Crystal  Symmetry  Functional  Remark  Enthalpy of mixing ΔH_mix from the Fm-3m end members NaI and LiI [meV atom⁻¹]
ordered Na₀.₇₅Li₀.₂₅I  No. 221  r²SCAN  doubtful: the cell and its end members may not have kept one structure  13.65